First-principles data

Within HSE06, a substitutional fluorine impurity (F_O) in amorphous InGaZnO4 prepared by melt quenching at 3 K/ps (O position, pre-defect bond distances (Å): 1.96 (Zn), 2.02 (Ga), 2.19 (In), 2.26 (In)) (remark: a learned potential made the glass; not checked against measurements; one site in one model; in a larger cell the conduction band may take its electrons) is found to have a (1+/1−) transition level below the conduction band of -0.58 eV.